First-principles data

| Formula | Space group | Case | Theory | Remark | Result | experiment |
|---|---|---|---|---|---|---|
| MgSeO4 | I-4 | N substituting for O, 1 in 16 | HSE06 | - | computed largest spacing between adjacent energy levels near the Fermi level 3.019 eV; computed energy gap between occupied and unoccupied states 3.019 eV; total magnetic moment per cell 1 μ_B; largest local magnetic moment (spin contribution) 0.636 μ_B | - |
| orthorhombic NiCr₄ | Fmmm, orthorhombic | (010) slab, 3.9 Å film | r²SCAN | - | surface energy per unit area 3.06 J/m² | - |
| orthorhombic Sc₂SbSe | Pnma, orthorhombic | - | r²SCAN | - | density of states N(E) averaged over approximately EF ± 0.4 eV 0.496 states/eV per atom | - |
| triclinic Ga₇NP₂As₄ | P1, triclinic | - | r²SCAN | - | unit cell dimension a 3.859 Å; b lattice parameter 6.657 Å; unit cell dimension c 11.47 Å | - |
| rhombohedral RhTeBr | R3m, rhombohedral | - | PBEsol+DMFT | - | largest long-lived d-shell local moment in the paramagnetic state 0.000 μ_B; maximum short-time (τ = 0) d-shell moment 1.152 μ_B | - |
| trigonal ordered W₀.₂₅Mo₀.₇₅S₁.₅Te₀.₅ | P3m1, trigonal | Cr dopant on a Mo site (site 1 of 3), 1 in 9 | HISS | - | computed largest spacing between adjacent energy levels near the Fermi level 0.497 eV; computed energy gap between occupied and unoccupied states 0.497 eV | - |
| rhombohedral Cu₉HfMg₂ | R3̄m, rhombohedral | Li dopant on a Cu site (site 1 of 3), 1 in 36 | SevenNet-l3i5 (machine-learned potential) | - | substitution energy 0.14 eV | - |
| monoclinic InRuO₄ | P2/c, monoclinic | - | PBEsol+DMFT | not the ground state | largest long-lived d-shell local moment in the paramagnetic state 2.310 μ_B; maximum short-time (τ = 0) d-shell moment 2.634 μ_B | - |
| Ag3VSe4 | P-43m | neutral V-on-Ag antisite, 32-atom cell, from the pure elements | r2SCAN+D3(BJ)-ATM | - | defect formation enthalpy ΔHf -1.06 eV | - |
| AlB2-type TaB2 | P6/mmm | (10-11) surface, 16.6 Å film | r2SCAN+SOC | - | E_vac − EF 4.41 eV | TaB2 (P6/mmm): work function 4.06 eV (extrapolated to 0 K from linear high-temperature dependence) |
| Ca2Mg6Y | P6/mmm | - | LDA | - | density of states N(E) averaged over approximately EF ± 0.4 eV 0.783 states/eV per atom | - |
| Ac2S2Te | P-3m1 | (11-20) surface, 4.8 Å film | r2SCAN+D4 | - | IP 4.84 eV | - |